Rh3PtAl4 [Pmmm]
functional: r2SCAN
remark: doubtful: the k-mesh, or the interpolation on it, may be too coarse
lattice constant a: 3.205 Å
lattice constant b: 4.108 Å
lattice constant c: 8.219 Å

Zr2TiMoC4 [R3m], P substituting for C (next to 3 Mo and 3 Zr), 1 in 16
functional: HSE12s
remark: doubtful: the cell, or its vacuum, may be too small for this result
density of states within about 0.4 eV of the Fermi level: 0.144 states/eV per atom

Ti8Nb2CrSb5 [C2], tin substituting for antimony (Sn_{Sb}) (next to 2 Nb and 8 Ti), 1 in 10
functional: PET-OMat-S (machine-learned potential)
substitution energy: 0.36 eV

LiVF6 [C2/m], neutral helium at an interstitial site (He_{i}), 32-atom cell
functional: HSEsol
calculated widest gap near the Fermi level: 4.889 eV
calculated gap between filled and empty levels: 4.889 eV

Zr2PdH2 [I4/mmm], (100) surface, 9.5 Å film
functional: HSE06
calculated band gap: 0.00 eV

Ga7AlTe4Se4 [P3m1]
functional: r2SCAN+rVV10
calculated widest gap near the Fermi level: 0.518 eV
calculated gap between filled and empty levels: 0.518 eV

2H-WSe2 [P63/mmc], carbon substituting for selenium (C_{Se}), 1 in 16
functional: r2SCAN+rVV10
remark: doubtful: it includes the strain energy of another functional's geometry
substitution energy: 3.10 eV

CdHg2Zn2S5 [R3m], (11-20) surface, 6.0 Å film
functional: PET-OMat-S (machine-learned potential)
surface energy: 0.25 J/m2

In5NAs3Sb [Cm]
functional: HSE06
calculated band gap: 0.00 eV

Rb2KCu3P2 [R-3m]
functional: HSE06
shear modulus (Hill average): 8.33 GPa
Young's modulus (Hill average): 22.59 GPa
elastic constant C11: 41.20 GPa
elastic constant C12: 13.01 GPa
elastic constant C13: 20.16 GPa
elastic constant C33: 48.30 GPa

wolframite-type GaNbO4, (001) surface, 9.9 Å film
functional: HSE06
mean distance to the nearest neighbour: 1.876 Å
distance between the film's outermost nuclei: 9.071 Å
shortest distance between two atoms: 1.798 Å

Cd3ZnS4 [R3m], (11-20) surface, 10.1 Å film
functional: PBEsol
electron affinity: 4.28 eV

NbW3S2Se6 [Imm2], aluminum substituting for tungsten (Al_{W}) (next to 6 Se), 1 in 6
functional: optB88-vdW
remark: doubtful: it includes the strain energy of another functional's geometry
substitution energy: 2.18 eV

YTaGe [P4/nmm], indium substituting for germanium (In_{Ge}), 1 in 8
functional: r2SCAN
lattice constant a: 4.052 Å
lattice constant c: 7.849 Å
mean distance from the doped site to its 9 nearest neighbours: 2.988 Å
change in volume per atom: 1.877 %

Ti6Al2N [P-3m1], neutral aluminum-on-titanium antisite (Al_{Ti}), 27-atom cell, from the pure elements
functional: HSE06
remark: doubtful: it includes the strain energy of another functional's geometry
formation energy: 0.25 eV

Hf2AlGe4 [P-4m2], zinc substituting for aluminum (Zn_{Al}), 25% Zn
functional: optB88-vdW
density of states within about 0.4 eV of the Fermi level: 0.305 states/eV per atom